According to rev-vdW-DF2, the band of the C-C stretch of CH3 bonded to C (one mode per cell) at the reacting site after the step O-SiMe3* + AlMe2(OiPr) → O-AlMe(OiPr)* + SiMe4 (earlier: SiMe3(NMe2) binds at O-H and loses NMe2 as HNMe2) on hydroxylated α-cristobalite SiO2(101) (single silanols, 4.9 OH/nm²) (1.6 nm² cell) (remark: such values missed their lab check in r2SCAN+rVV10; the product may have lower forms) has a band position (harmonic approximation) of 842 cm⁻¹. According to DFT-r2SCAN, an O atom (bonded to 3 In and 1 Ga; 3.30 Å from the defect) at an O vacancy holding two H (charge +2; as one H on metal and a hydroxyl; the missing O was bonded to 2 In and 2 Ga; nearest metals Ga at 1.9 Å, In at 2.2 Å, In at 2.3 Å, Ga at 3.3 Å and Ga at 3.5 Å) in amorphous In-Ga-O with In:Ga = 2:1 (remark: not checked against measurements; a learned potential made the glass; without the cell's charged background, about 0.2 eV higher per unit of positive charge; with the core hole its sign may differ) has an initial-state O 1s core-level binding energy shift relative to the O average in the defect-free film of 0.32 eV and an O 1s BE shift (initial state only, same atom, defective minus pristine) of 0.13 eV. At the r2SCAN+rVV10 level, a C atom (in C2H6InO; bonded to 3 H and In) of the adsorbed product of the step O-InMe2* + H2O2 → O-InMe(OMe)* + H2O (earlier: InMe3 binds at O-H and loses Me as CH4) on hydroxylated cubic bixbyite In2O3(111) (3.4 bridging OH/nm²) (coverage 0.56 per nm²) (remark: the product may have lower forms) shows a carbon–hydrogen bond length of 1.09 angstrom, a carbon–indium bond length of 2.13 angstrom and a vertical position with respect to the top non-H surface atom prior to adsorption of 2.9 angstrom. According to r2SCAN + T-matrix and Boltzmann transport, a substitutional boron impurity at the phosphorus site (BP) in cubic AlP (neutral, 2 unpaired electrons) (remark: this method missed its lab check; leaves out scattering by the defect's spin or reorientation; rough, as its electronic state depends on the k-points) has a phonon thermal conductivity at 300 K and a defect density of 1 × 10¹⁷ cm⁻³ of 106 W/(m·K), a lattice thermal conductivity at 300 K for a defect concentration of 1 × 10¹⁸ cm⁻³ of 103 W/(m·K), a lattice thermal conductivity κl (300 K, 1e19 defects/cm³) of 88.4 W/(m·K), a lattice contribution to the thermal conductivity at 300 K with 1 × 10²⁰ defects per cm³ of 46.5 W/(m·K) and a κph (T = 300 K, n_def = 1 × 10²¹ cm⁻³) of 14.8 W/(m·K). At the r2SCAN+rVV10 level, Ga-doped antipolar orthorhombic Pbca Hf0.5Zr0.5O2 with 12.5% Ga on the cation sites and 3.12% charge-compensating O vacancies on the O sites (clamped to the polar phase's (001) plane at +2% biaxial strain, in its own lowest orientation, one quasi-random Hf14Zr14Ga4O62 cell) (remark: not checked against measurements) shows a smallest of the three pseudocubic lattice parameters of 4.900 angstrom, a middle pseudocubic lattice parameter of 5.115 angstrom and a longest pseudocubic lattice parameter of 5.356 angstrom. At the r2SCAN+rVV10 level, Mn3 cluster on H-terminated Si(111) (one H per top Si atom) (lowest form found, including any reaction with the surface) (remark: this method missed its lab check; an atom lies within the surface; includes the cost of raising sunken adatoms to the surface; it reacts with the surface, and a lower structure may well be missing; its magnetic state differs between methods) shows an energy gain per atom on clustering of isolated adatoms (positive if clustering is favorable) of 0.39 eV. At the DFT-HSE06 level, Si on Al's site next to interstitial H in α-Al2O3 in R-3c (net spin 0 μB at charge +2 and 1 μB at charge +1) (remark: it has rearranged away from the named sites; one charge is never the lowest (negative U); the pair isn't bound at some charges; from an extrapolated curve; such values missed their lab check) shows a Franck–Condon shift dFC in charge state +1, from the geometry of charge state +2 of 4.28 eV. According to HSE06 on r2SCAN geometries, a Zn atom (bonded to 4 O; 3.05 Å from the defect) at an O vacancy with one H 2.9 Å away (charge -1; as H on metal; the missing O was bonded to 3 Ga; the metals nearest to the vacant site are Ga at 1.6 Å, Ga at 1.6 Å, Ga at 2.1 Å, Ga at 3.4 Å and Ga at 3.4 Å) in amorphous Ga-Zn-O with Ga:Zn = 5:1 (remark: such values missed their lab check; a learned potential made the glass; metals trap two of the electrons) has a ⁶⁷Zn NMR quadrupolar coupling parameter C_Q of 16.9 MHz. According to DFT-r2SCAN, the O_i–P_Mo defect pair in Mo in #229 (108-site supercell, 2.81 Å apart, sharing no host neighbours, O beside 5 Mo) has a change in total relaxation volume on association of the two defects of 1.7 Å3, a max. displacement of a matrix atom of 0.35 angstrom, a partial charge on oxygen from Bader analysis of -1.24 e, a minimum O-Mo distance of 1.95 angstrom, a partial charge on phosphorus from Bader analysis of -0.96 e and a minimum P-Mo distance of 2.49 angstrom. According to LAK on r2SCAN geometries, a Ga atom (bonded to 5 O; 2.44 Å from the defect) at an O vacancy holding two H (charge +2; as one H on metal and a hydroxyl; the missing O was bonded to 3 Ga; nearest metals Ga at 1.9 Å, Ga at 2.3 Å, Ga at 2.5 Å, Ga at 2.7 Å and Ga at 2.9 Å) in amorphous Ga2O3 (remark: such values missed their lab check; a learned potential made the glass) has a ⁷¹Ga quadrupole coupling C_Q (eQV_zz/h) of -5.5 MHz. According to RPBE on r2SCAN geometries, a substitutional cobalt impurity at the osmium site (CoOs) in AlOs in #221 (rich limits set by the pure elements or spontaneous vacancies, ignoring other compounds) (remark: not checked against measurements) has a heat of solution of bulk cobalt at the Os-rich limit of -0.24 eV and a heat of solution of bulk cobalt at the Al-rich limit of -0.96 eV. At the DFT-r2SCAN level, a substitutional gold impurity at the hafnium site (AuHf) in ZrHfO4 in #7 (net spin 0 μB at charge +1 and 1 μB at charge 0) (remark: such energies were too low in their lab check) shows a classical (Franck-Condon) emission energy for radiative electron capture at charge +1 of 2.36 eV.